Computed values

zinc monoxide, defect pair of substitutional Ga on the Zn site and a Zn-site vacancy, charge 0, spin 1/2, about C1 symmetry, nucleus: Zn with 4 O at 1.94 to 2.00 Å, 2.0 Å from the atom with the most spin | r2SCAN on HSE06 geometries | CQ(⁶⁷Zn): 12.9 MHz | net unpaired spin inside the atomic Voronoi polyhedron: 0.011 electrons